Calculated properties

Rb₃CsP₂I₁₀ (Pmm2); PBEsol+D3 (remark: doubtful); electron effective mass m*: 0.56 m₀
SnZn₂SiSb₄ (I4̄); r²SCAN (remark: doubtful); electron effective mass m*: 0.04 m₀
Cd5ZnS5Se (Cm); GLLB-SC; electron effective mass m*: 0.16 m₀
C₁₈H₁₀S₄ (P1̄); HSE06+D3(BJ); electron effective mass m*: 0.77 m₀
PdLuLiGe (F4̄3m); PBEsol; electron effective mass m*: 0.32 m₀
B6As5Sb (Pm); PBEsol (remark: doubtful); electron effective mass m*: 0.29 m₀
C₇H₄Cl₂O (P2₁), +1.5% biaxial strain in the (001) plane; r2SCAN+D4; electron effective mass m*: 3.89 m₀
MgLa2SiSe6 (R-3); PBEsol+D3; electron effective mass m*: 0.67 m₀
C₃H₂₀N₄O₁₀ (Fmm2), at 1 GPa; r2SCAN+D3(BJ); electron effective mass m*: 0.63 m₀
B2 strontium selenide; GLLB-SC; electron effective mass m*: 0.42 m₀
WMo₃Te₈ (Imm2), -2.4% uniaxial strain along [100], other dimensions held; rev-vdW-DF2 (remark: doubtful); electron effective mass m*: 0.45 m₀
C₆H₃I₂NSe₃ (P1̄); r2SCAN+D3(BJ); electron effective mass m*: 1.03 m₀
C8H4N2S2 (P21/c), at 6 GPa; rVV10; electron effective mass m*: 3.54 m₀
cubic cesium lead tribromide; HSE06; electron effective mass m*: 0.22 m₀
Zn₂AgKF₆ (P4/mmm); r²SCAN; electron effective mass m*: 0.54 m₀
cobalt(II) pyrophosphate (P2₁/c); PBEsol (remark: doubtful: the gap is so narrow that the bands may be inverted); electron effective mass m*: 5.68 m₀
TiMn₂ZnO₆ (R3), -0.75% biaxial strain in the (0001) plane; r²SCAN; electron effective mass m*: 2.12 m₀
C₄Cl₃CoO₄Ge (R3), at 2 GPa; rVV10; electron effective mass m*: 1.79 m₀
Mg₄SSe₃ (Amm2), +1.2% biaxial strain in the (001) plane; GLLB-SC; electron effective mass m*: 0.26 m₀
TlCs₂Cl₅ (I4mm), +0.75% uniaxial strain along [110]; PBEsol; electron effective mass m*: 0.61 m₀
krypton (Fm3̄m), at 6 GPa; r2SCAN+D3(BJ); electron effective mass m*: 0.36 m₀; vs experiment: Kr (solid, Fm-3m) at ambient pressure: electron mass 0.5 m_e (from Wannier series of methyl iodide impurity, impurity absorption spectra)
C3H6N8 (P-1), at 4 GPa; HSE06+D3(BJ); electron effective mass m*: 3.55 m₀
Al₄Y₂InN₇ (R3m); PBEsol; electron effective mass m*: 0.26 m₀
Be₃Mg₂S₄Se (Imm2); r²SCAN; electron effective mass m*: 0.43 m₀
Sc2GeTe (I-42d); r2SCAN+D3(BJ) (remark: doubtful); electron effective mass m*: 1.47 m₀
Ba3SrSn2O8 (Amm2); r²SCAN; electron effective mass m*: 0.39 m₀
α-Bi₂SeO₅; r2SCAN+rVV10 (remark: doubtful); electron effective mass m*: 0.74 m₀
Rh₃Li₂NaSe₆ (R3̄); PBEsol; electron effective mass m*: 0.26 m₀
Zn₃SnS₂Se₂ (Cmm2); HLE17; electron effective mass m*: 0.33 m₀
K3In2Br5 (I4/mmm), -1.2% biaxial strain in the (100) plane; PBEsol; electron effective mass m*: 0.32 m₀
NaAgTlPO4 (I-4); r²SCAN; electron effective mass m*: 0.63 m₀
Zn₂OS (I4̄2d); PBEsol; electron effective mass m*: 0.15 m₀